Within r2SCAN, the sulfur-nickel pair (S<sub>Si</sub>–Ni<sub>i</sub>) in diamond cubic silicon in Fd-3m (net spin 1 μB at charge +1 and 0 μB at charge 0, in a metastable form at charge +1) (remark: it has rearranged away from the named sites; from an extrapolated curve; such barriers missed their lab check, and real ones can be far lower) is found to have a hole capture barrier E<sub>b</sub> (classical, CCD, initial charge state q = 0) of 0.01 eV.
a freestanding (001)-oriented HfO<sub>2</sub> thin film 4 cation layers thick, cut from the ferroelectric orthorhombic Pca2_1 phase (polar axis c, with 2 H2O taken up on each face per 26 Å² cell) was studied in r2SCAN+rVV10 (remark: not checked against measurements; includes the effect of the field from its faces' net charge; it may have no barrier to the lower form; only metastable), where its slab energy in excess of the bulk crystal and free H<sub>2</sub>O at 0 K, divided by the total area of both surfaces equals 0.068 J m⁻², its relative energy (references: bulk monoclinic P21/c and free H<sub>2</sub>O, 0 K) equals 72.6 meV per cation and its ΔE above the lowest-energy configuration found for the same film equals 82 meV per cation.
an O vacancy near the interface of amorphous HfO2 on amorphous InGaZn4O7 (3.1 Å into the amorphous HfO2 from interface 2, at a site bonded to 3 Hf + 1 Zn, Fermi level at the VBM of amorphous InGaZn4O7, against O2 molecules) was studied in HSE06 (remark: one site in one model; a nearby site is lower; a lower state of another sort isn't counted; not converged with the cell's size; a lower structure may be missing; not checked against measurements), where its ΔE<sub>f</sub>, charge state +2 equals -2.03 eV.
Within ωB97M-V without VV10//ωB97X-D3(BJ), gaseous TeO(OH)2 (name: dihydroxooxotellurium) (remark: not checked against measurements) is found to have an isotropic static electronic polarizability of 7.19 Å³.
PbGa<sub>5</sub>Ba<sub>5</sub> in P-6m2 (r2SCAN structure) was studied in LAK, where its Fermi velocity averaged over the Fermi surface equals 4.91 ×10⁵ m/s.
Within ωB97M-V/SMD//B3LYP-D4 with no outer waters, the aqueous conversion of [Cu(P2O7)(H2O)4]²⁻ (octahedral, doublet, ligand bound by 2 phosphoryl O) to [Cu(P2O7)(H2O)3]²⁻ (square pyramidal, doublet, ligand bound by 2 phosphoryl O) (balanced by liquid water; ligand, in any protonation state: pyrophosphate) (remark: not checked against measurements) is found to have a ΔG⦵ at 25 °C of 20.8 kJ mol⁻¹.
An O atom (neighbours Ga at 1.85 Å (which has 4 O), Zn at 1.94 Å (4 O), Zn at 2.04 Å (4 O), In at 2.39 Å (4 O); 2.77 Å from the defect) at an O vacancy (charge +1; the missing O was bonded to 2 In, 1 Ga and 1 Zn; nearest metals Zn at 1.6 Å, In at 1.9 Å, In at 2.4 Å, Ga at 2.6 Å and Ga at 3.7 Å) in amorphous In-Ga-Zn oxide (In:Ga:Zn = 2:3:1) was studied in LAK on r2SCAN geometries (remark: a learned potential made the glass; it may ionize in a larger cell; this form is never the stable one in HSE06), where its l = 0 component of the spin population in the atom's PAW augmentation sphere equals 0.011 electrons and its p-orbital spin population in the atom's PAW sphere equals 0.055 electrons.
Within TASK, interstitial H near the Si<sub>3</sub>N<sub>4</sub>/Si(001) interface (0.5 Å into the Si from interface 1, bonded to 1 N at charge +1, bonded to 2 Si at charge -1) (remark: one site in one model; a metastable level in HSE06; the H stays a proton, with its electrons on the stack's own atoms; the same calculation in HSE06 missed its lab check) is found to have an energy of the 0/-1 charge transition level above the valence-band maximum of silicon of 0.35 eV.